DFT results

With PBE0@PBE, we obtain for MoSeTe in P-6m2 (+1% biaxial strain parallel to (0001)) a computed minimum direct band gap of 1.785 eV.
Calculations on Ca3CTe in Pm-3m with B3LYP yield a computed minimum direct band gap of 0.464 eV.